Task: estimate the PET-OMat-S (machine-learned potential) result for Mn<sub>2</sub>Ti<sub>3</sub>AlS<sub>8</sub> in R-3m.
Answer: V/N 19.0 Å3/atom